Computed values

Calculations on Mn$_{2}$O(BO$_{3}$) (P2$_{1}$/c) with r2SCAN+U yield a density of 4.25 g/cm^3 and an E$_{compound}$ − E$_{competing}$ phases of -9 meV per atom. With r2SCAN+rVV10, we obtain for MgGa$_{2}$SiN$_{4}$ (I$\bar{4}$2m) a density of 4.72 g/cm^3, an E$_{compound}$ − E$_{competing}$ phases of 29 meV per atom and a cohesive energy of the solid of 5.02 eV/atom. Calculations on β-cobalt aluminide with r2SCAN+rVV10 yield a density of 6.31 g/cm^3, an E$_{compound}$ − E$_{competing}$ phases of -102 meV per atom, a cohesive energy of the solid of 4.90 eV/atom and a DOS at the Fermi level of 0.18 per eV per atom. As measured, it has a density of 6.04 g/cm³ (given as specific gravity). Calculations on InSn2Br5 (I4/mcm) with r2SCAN+rVV10 yield a density of 5.12 g/cm^3, an E$_{compound}$ − E$_{competing}$ phases of 0 meV per atom and a cohesive energy of the solid of 2.94 eV/atom. Calculations on Ag$_{2}$HgSiTe$_{2}$Se$_{2}$ (C2) with r2SCAN+rVV10 yield a density of 6.44 g/cm^3, an E$_{compound}$ − E$_{competing}$ phases of 67 meV per atom and a cohesive energy of the solid of 2.98 eV/atom. Calculations on SbSiTe₃ (R3̄) with r2SCAN+D3 yield a density of 5.46 g/cm^3 and an E$_{compound}$ − E$_{competing}$ phases of -25 meV per atom. Calculations on La$_{3}$Bi$_{2}$Se (P$\bar{3}$m1) with r2SCAN yield a density of 7.44 g/cm^3, an E$_{compound}$ − E$_{competing}$ phases of 17 meV per atom, a cohesive energy of the solid of 4.76 eV/atom and a DOS at the Fermi level of 0.36 per eV per atom. With rev-vdW-DF2, we obtain for Mg$_{2}$Al$_{2}$Se$_{3}$S$_{2}$ (P$\bar{3}$m1) a density of 3.36 g/cm^3 and an E$_{compound}$ − E$_{competing}$ phases of 4 meV per atom. Calculations on Ga$_{5}$N$_{3}$S$_{3}$ (Pmm2) with r2SCAN+rVV10 yield a density of 4.94 g/cm^3, an E$_{compound}$ − E$_{competing}$ phases of 125 meV per atom and a cohesive energy of the solid of 4.16 eV/atom. With r2SCAN, we obtain for HgBe3Te4 (P-43m) a density of 5.98 g/cm^3, an E$_{compound}$ − E$_{competing}$ phases of 61 meV per atom and a cohesive energy of the solid of 2.96 eV/atom. Calculations on Mg$_{4}$ZnO$_{5}$ (C2/m) with r2SCAN yield a density of 4.32 g/cm^3, an E$_{compound}$ − E$_{competing}$ phases of 18 meV per atom and a cohesive energy of the solid of 4.94 eV/atom. Calculations on LaPd$_{3}$H$_{6}$ (R3) with vdW-DF-cx yield a density of 7.90 g/cm^3, an E$_{compound}$ − E$_{competing}$ phases of 44 meV per atom and a DOS at the Fermi level of 0.15 per eV per atom. With r2SCAN, we obtain for CrTi3Te6 (C2/m) a density of 6.05 g/cm^3, an E$_{compound}$ − E$_{competing}$ phases of 28 meV per atom, a cohesive energy of the solid of 3.86 eV/atom and a DOS at the Fermi level of 0.47 per eV per atom. Calculations on ScPtSn (P-62c) with r2SCAN yield a density of 10.20 g/cm^3, an E$_{compound}$ − E$_{competing}$ phases of 29 meV per atom, a cohesive energy of the solid of 5.38 eV/atom and a DOS at the Fermi level of 0.43 per eV per atom. With HSE06+D3, we obtain for Sn$_{5}$Te$_{6}$ (R$\bar{3}$m) a density of 6.85 g/cm^3 and an E$_{compound}$ − E$_{competing}$ phases of 3 meV per atom. Calculations on magnetoplumbite-type barium hexagallate with r2SCAN+rVV10 yield a density of 6.38 g/cm^3, an E$_{compound}$ − E$_{competing}$ phases of -10 meV per atom and a cohesive energy of the solid of 5.14 eV/atom.